First-principles data

Q: What does GFN1-xTB (tight binding) give for Al3P2As (No. 119)?
A: The K0 is 69 GPa.

Q: What does PET-MAD-S 1.6 (machine-learned potential) give for Zn5SSe2Te2 (R3m)?
A: The K0 is 57 GPa.

Task: estimate the r2SCAN+rVV10 result for In3PAs2 (P3m1).
Answer: K0 64 GPa

Task: estimate the MEAM (force field) result for CoNi3 (No. 65).
Answer: K0 204 GPa

In experiments on MgS (Fm-3m), the bulk modulus is 78.9 GPa.
Q: What does MACE-MPA-0 (machine-learned potential) give for wurtzite magnesium sulphide (No. 186) (initialized in the wurtzite phase)?
A: The K0 is 55 GPa.

In experiments on InP (cubic, F-43m), the bulk modulus is 71 GPa.
Task: estimate the PBE result for WZ indium(III) phosphide.
Answer: K0 59 GPa

Q: What does PET-OMat-S (machine-learned potential) give for Mn2OSe (No. 166)?
A: The K0 is 91 GPa.

Q: What does MACE-MPA-0 (machine-learned potential) give for LiAsO3 (R-3c)?
A: The K0 is 32 GPa.

Task: estimate the PBEsol result for CsAu3Se2 (No. 164).
Answer: K0 13 GPa

Task: estimate the PBE result for Sr2ScNbO6 (P4/mmm).
Answer: K0 148 GPa

Q: What does r²SCAN give for Hg4SeTe3 (No. 115)?
A: The K0 is 42 GPa.

Task: estimate the PBEsol result for L12 TiPd3 (No. 221).
Answer: K0 208 GPa

Task: estimate the MACE-MPA-0+D3(BJ) (machine-learned potential) result for BeCd2HgSe4 (No. 25).
Answer: K0 53 GPa

Task: estimate the PBE+D3(BJ) result for caesium arsenide (No. 225) (under 2 GPa pressure).
Answer: K0 22 GPa

Task: estimate the MACE-MPA-0 (machine-learned potential) result for TaNb4C5 (C2/m).
Answer: K0 343 GPa

Q: What does CHGNet 0.3.0 (machine-learned potential) give for LaCuMo2O6 (P4/mmm) (remark: doubtful: the cell is unstable against strain in DFT)?
A: The K0 is 158 GPa.

Task: estimate the PET-MAD-S 1.6 (machine-learned potential) result for Al2Ta3C5 (No. 12).
Answer: K0 277 GPa

Q: What does r²SCAN give for B20 ruthenium monosilicide?
A: The K0 is 223 GPa.

Task: estimate the PET-OMat-S (machine-learned potential) result for In6PAs4Sb (No. 156).
Answer: K0 46 GPa

Task: estimate the LDA result for ScGaO3 (No. 148).
Answer: K0 217 GPa

Task: estimate the PBEsol result for antiperovskite Sr3SnO (No. 221).
Answer: K0 49 GPa

Task: estimate the PET-OMat-S (machine-learned potential) result for Ga3NPAs (P3m1).
Answer: K0 79 GPa

Q: What does LDA give for Al3AsSb2 (No. 119)?
A: The K0 is 61 GPa.

Task: estimate the MACE-MPA-0 (machine-learned potential) result for Sr2NbTiO6 (P4/mmm).
Answer: K0 173 GPa